Simulation summary

[rev-vdW-DF2//r2SCAN+rVV10] CH2/α-Al2O3(0001) adsorption system, bare surface, coverage 0.73 per nm², intact (remark: not checked against measurements): adsorption energy (negative if bound) = -3.05 eV
[rev-vdW-DF2] the reaction CH2CHCC* → CHCHCC* + H* on Mo(111): C-H separation at the saddle point for the dissociating bond = 1.72 Å, magnitude of the TS imaginary frequency with the slab atoms held fixed = 675 cm⁻¹, net Bader charge on the adsorbate in the activated complex = -2.17 e, zero-point vibrational energy correction to the forward reaction barrier = -0.13 eV